Simulation summary

* W in Im-3m, interstitial O, most stable site, O next to 4 W, O taken from H2O with release of H2: r2SCAN (remark: this method missed its lab check on heats of solution) solution energy E$_{sol}$ excluding zero-point energy 3.36 eV, E$_{sol}$ (with ZPE) 3.18 eV
* B-Nb2O5 in C2/c, Mo on Nb's site, in the growth that favours it most, with chemical potentials relative to the elements of -1.45 eV for Mo and -4 eV for Nb: r2SCAN with HSE06 band edges (remark: not checked against measurements) formation energy E$_f$ of the defect with charge +1 for a Fermi level at the top of the valence band -2.51 eV, formation energy E$_f$ of the defect with charge 0 for a Fermi level at the top of the valence band 0.63 eV, formation energy E$_f$ of the defect with charge -1 for a Fermi level at the top of the valence band 4.19 eV, formation energy E$_f$ of the defect with charge -2 for a Fermi level at the top of the valence band 7.79 eV, E$_{form}$ (E$_F$ at midgap) -0.48 eV
* 3C-CSi in No. 216, Cu substituting for C (Cu$_\text{C}$), charge state +3, off-site Cu (interstitial–vacancy-like), free-carrier scattering neglected, defect concentration 1×10²⁰ cm⁻³: r2SCAN + T-matrix and Boltzmann transport (remark: this method missed its lab check on dopants that give free carriers; the defect's scattering is probably a little low; may not be converged in the phonon mesh) κ$_{ph}$ at room temperature for a 20 nm phonon-boundary scattering length 26.6 W/mK, κ$_{ph}$ at room temperature for a 100 nm phonon-boundary scattering length 50.5 W/mK, κ$_{ph}$ at room temperature for a 1000 nm phonon-boundary scattering length 75.2 W/mK
* H/Si(110) at a coverage of one H on every top-layer Si atom, etch step (*Si)(*SiH)SiF2 + HF(g) + HF(g) → (*SiH)SiF3 + *SiH + HF(g) (HF breaking the Si-Si back bond, with a second HF as the proton's relay; once the site has reacted with 1 HF), simulation box with 1.25 nm² in-plane area: transition-state theory on RPBE//r2SCAN+rVV10 (remark: r2SCAN+rVV10 missed its lab check on barriers; a higher saddle may lie on the way) log10(k/s⁻¹) for barrier crossing from the adsorbed state at 25 °C -11.7, log10(k/s⁻¹) for barrier crossing from the adsorbed state at 250 °C -1.4
* isolated neutral C–Tl atom pair, energies in the center-of-mass system, classical scattering by the repulsive branch of the lowest state identified: scalar-relativistic MP2 (remark: not checked against measurements) σ$_m$ at 100 eV 2.93 Å², σ$_m$ at 300 eV 1.73 Å², σ$_m$ at 1000 eV 0.871 Å², σ$_m$ at 3000 eV 0.403 Å²
* a-HfO$_2$ with a surface OH coverage of 6.7 per nm², reaction Ru(tmm)(CO)3 → Ru(tmm)(CO)2* + CO (Ru(tmm)(CO)3 = tricarbonyl(trimethylenemethane)ruthenium) at a full inhibitor layer of 3-hexyne (bound by hexyne + H* → C6H11*; 2.5 per nm²), 1.19 nm² of surface per supercell: r2SCAN+rVV10 (remark: not checked against measurements; a higher saddle may lie on the way; from a constrained structure, not a true saddle; one patch of a glass that a learned potential made) TS energy relative to separated reactants 2.96 eV, energy barrier with respect to the adsorbed state 3.58 eV, increase in TS energy caused by the inhibitor, relative to the uninhibited surface, each at its best site 2.25 eV
* gaseous SiMeF, name: fluoro(methyl)silicon: B2GP-PLYP-D3(BJ)//ωB97X-D3(BJ) adiabatic electron affinity E$_{ea}$ 0.35 eV
* hydroxylated monoclinic ZrO2(-111), with 4.5 bridging OH per nm², S atom (in CH3O3S; bonded to 3 O and C) of reacted MeSO3H (split into CH3O3S (on Zr) and H (on O)), coverage 0.75 per nm²: HSE06 ΔSCF on r2SCAN+rVV10 geometries (remark: its lab check passed, but had no case like this; other products may be lower) S 2p3/2 core-level binding energy (CLBE, from the surface's pre-adsorption vacuum level, aligned to one measured peak) 173.79 eV